Simulation summary

Calculations on gaseous HfClBr3 (name: tribromochlorohafnium) with binary-encounter-Bethe (BEB) theory on G0W0 levels//ωB97X-D3(BJ) (remark: not checked against measurements) yield a peak total electron-impact ionization cross section of 19.7 Å² and an electron energy at the peak of the ionization cross section of 64 eV.
Calculations on gaseous PH2Br (name: bromophosphine) with binary-encounter-Bethe (BEB) theory on Hartree-Fock orbitals with an ωB97M-V threshold (remark: this method missed its lab check) yield a peak total electron-impact ionization cross section of 8.36 Å².
Calculations on gaseous PbOCl (name: chlorooxolead) with binary-encounter-Bethe (BEB) theory on Hartree-Fock orbitals with an ωB97M-V threshold (remark: this method missed its lab check; too low, as an outer core shell is left out) yield a peak total electron-impact ionization cross section of 8.18 Å².
Calculations on gaseous SnCl2(C2H4) (name: dichloro(ethylene)tin) with binary-encounter-Bethe (BEB) theory on G0W0 levels//ωB97X-D3(BJ) (remark: this method missed its lab check) yield a peak total electron-impact ionization cross section of 17.0 Å².
With binary-encounter-Bethe (BEB) theory on G0W0 levels//ωB97X-D3(BJ), we obtain for gaseous SnF2 (name: tin difluoride) (remark: this method missed its lab check) a peak total electron-impact ionization cross section of 5.94 Å².
Calculations on gaseous AlMe3(C2H4) (name: (ethylene)trimethylaluminium) with binary-encounter-Bethe (BEB) theory on G0W0 levels//ωB97X-D3(BJ) (remark: this method missed its lab check) yield a peak total electron-impact ionization cross section of 19.1 Å².
Calculations on gaseous MoMe (name: methylmolybdenum) with binary-encounter-Bethe (BEB) theory on G0W0 levels//ωB97X-D3(BJ) (remark: not checked against measurements) yield a peak total electron-impact ionization cross section of 11.0 Å² and an electron energy at the peak of the ionization cross section of 61 eV.
Calculations on gaseous CoCp(CO)(SMe2) (name: carbonyl(cyclopentadienyl)(dimethyl sulfide)cobalt) with binary-encounter-Bethe (BEB) theory on Hartree-Fock orbitals with an ωB97M-V threshold (remark: not checked against measurements; its ionization threshold is unsure; a ground state's spin is unsure) yield a peak total electron-impact ionization cross section of 25.2 Å² and an electron energy at the peak of the ionization cross section of 83 eV.
Calculations on gaseous InCl2(OPh) (name: dichloro(phenoxo)indium) with binary-encounter-Bethe (BEB) theory on Hartree-Fock orbitals with an ωB97M-V threshold (remark: this method missed its lab check) yield a peak total electron-impact ionization cross section of 22.6 Å².
Calculations on gaseous Rh(OAc)3 (name: tris(acetato)rhodium) with binary-encounter-Bethe (BEB) theory on G0W0 levels//ωB97X-D3(BJ) (remark: not checked against measurements) yield a peak total electron-impact ionization cross section of 29.8 Å² and an electron energy at the peak of the ionization cross section of 86 eV.
With binary-encounter-Bethe (BEB) theory on G0W0 levels//ωB97X-D3(BJ), we obtain for gaseous Rh(PF3)3 (name: tris(trifluorophosphine)rhodium) (remark: not checked against measurements) a peak total electron-impact ionization cross section of 23.9 Å² and an electron energy at the peak of the ionization cross section of 102 eV.
Calculations on gaseous Fe(CO)3(SMe2) (name: tricarbonyl(dimethyl sulfide)iron) with binary-encounter-Bethe (BEB) theory on G0W0 levels//ωB97X-D3(BJ) (remark: not checked against measurements; a ground state's spin is unsure) yield a peak total electron-impact ionization cross section of 23.7 Å² and an electron energy at the peak of the ionization cross section of 86 eV.